| crystal | symmetry | case | theory | static relative permittivity |
|---|---|---|---|---|
| rock-salt MgSe | Fm-3m | +5.4% shear strain between [110] and [001] | PBEsol | 17.6 |